DFT results

PET-MAD-S 1.6 (machine-learned potential) gives the Mg2STe(11-20) surface (space group No. 156) (6.4 Å thick film) a specific surface energy of 0.41 J/m².
PBEsol predicts that the hexagonal tantalum disilicide(0001) surface (10.9 Å thick film) has an E_vac − EF of 4.25 eV. In experiments on TaSi2 (P6222), the work function is 4.71 eV (298 K).
PBE predicts that the TiNbAlC(11-20) surface (space group No. 187) (4.6 Å thick film) has an E_vac − EF of 3.69 eV.
r2SCAN predicts that the cesium hexafluoroarsenate(11-20) surface (space group No. 148) (7.4 Å thick film) has a mean NN distance of 1.913 Å, a slab thickness between the outermost nuclei of 6.610 Å and a minimum nearest-neighbour distance of 1.735 Å.
PET-OMAD-S (machine-learned potential) gives Sn2Pb2SeS3 (space group I4/mmm) (remark: doubtful: the cell and its end members may not have kept one structure) a mixing energy relative to SnPbSe2 and SnPbS2 in the P4/mmm structure of 2.727 meV/atom.
r2SCAN gives Mn3CuAs2 (space group P4mm) (remark: doubtful: it includes the strain energy of another functional's geometry) a ΔHf of -0.19 eV/atom.
B3LYP predicts that the Cd_Au defect in K3Au3Sb2 (space group No. 166) (1 out of 12) has a computed max. energy gap near EF of 1.084 eV, a computed ε(lowest unoccupied) − ε(highest occupied) of 0.386 eV, a total magnetic moment per cell of 1 μB and a largest local magnetic moment (spin contribution) of 0.039 μB.
revPBE predicts that YGaInN3 (space group Cm) has a V/N of 15.7 Å³ per atom.
PET-OMat-S+D3(BJ) (machine-learned potential) gives a neutral Se vacancy (site 3 of 6) in WMoSe3Te (space group P3m1) (36-atom cell, from the pure elements) an E_f of 3.41 eV.
PBEsol predicts that In4AsP3 (space group No. 215) has an a of 5.930 Å, a ρ of 4.994 g/cc, a mean NN distance of 2.561 Å and a mean P–neighbor distance (4 nearest neighbors) of 2.554 Å.
LDA gives a neutral Al vacancy (site 3 of 3) in ScAl3O6 (space group R3) (40-atom cell, from the pure elements) (remark: doubtful: it includes the strain energy of another functional's geometry) an E_f of 12.47 eV.
LDA gives the NaCl-type indium monotelluride(110) surface (13.1 Å thick film) (remark: doubtful) a mean density of states in a window of roughly ±0.2 eV centred on EF of 0.482 states/eV per atom.
PBE+D3(BJ) predicts that the Sb_S defect (site 5 of 5) in Mo4S5Se3 (space group No. 156) (1 out of 15) (remark: doubtful: the moment doesn't fit the electron count, so bands are partly filled on this k-mesh) has a computed max. energy gap near EF of 0.345 eV and a computed ε(lowest unoccupied) − ε(highest occupied) of 0.000 eV.
rigid-ion Morse (force field) predicts that the zinc oxide(10-10) surface (8.5 Å thick film) has a specific surface energy of 1.22 J/m².
PBEsol gives the (110) surface of Zr2CN (space group P4/mmm) (13.8 Å film) a mean NN distance of 2.255 Å, a slab thickness between the outermost nuclei of 11.62 Å and a minimum nearest-neighbour distance of 2.159 Å.
PET-MAD-S 1.6 (machine-learned potential) predicts that the AgAl(10-11) surface (space group No. 166) (7.7 Å thick film) has a specific surface energy of 0.97 J/m².
r2SCAN predicts that the RbAuI3(010) surface (space group No. 12) (11.8 Å thick film) has a specific surface energy of 0.13 J/m².
r2SCAN+D4 gives a freestanding sheet of bismoclite (bismuth oxychloride) (1-layer-thick film) a computed E_gap of 3.20 eV. When bulk BiOCl (P4/nmm) is measured, the band gap is 3.19 eV.
PBEsol predicts that a neutral Zn vacancy in BeZnO2 (space group P3m1) (36-atom cell, from the pure elements) (remark: doubtful: it includes the strain energy of another functional's geometry) has an E_f of 5.61 eV.
rev-vdW-DF2 predicts that a neutral Te vacancy (next to 3 Nb) in NbMoTe4 (space group P-6m2) (24-atom cell) has a mean density of states in a window of roughly ±0.4 eV centred on EF of 0.286 states/eV per atom.
r2SCAN+D3(BJ) predicts that the neutral Sn_Ti defect in TiSnSe2Te2 (space group No. 6) (24-atom cell, μi = μi(pure element)) has an E_f of 2.34 eV.
LDA predicts that the zinc germanium nitride(11-20) surface (space group No. 160) (9.5 Å thick film) (remark: doubtful: it includes the strain energy of another functional's geometry) has a specific surface energy of 1.52 J/m².
r2SCAN predicts that MgZnHf4N6I2 (space group No. 139) has a ρ of 9.035 g/cc, a mean NN distance of 2.281 Å, an a of 4.482 Å, a lattice parameter c of 20.88 Å, a mean Mg–neighbor distance (6 nearest neighbors) of 2.208 Å and a mean Zn–neighbor distance (6 nearest neighbors) of 2.235 Å.
PBEsol predicts that the copper metavanadate(100) surface (space group No. 2) (3.5 Å thick film) has a mean NN distance of 1.712 Å, a slab thickness between the outermost nuclei of 2.316 Å and a minimum nearest-neighbour distance of 1.660 Å.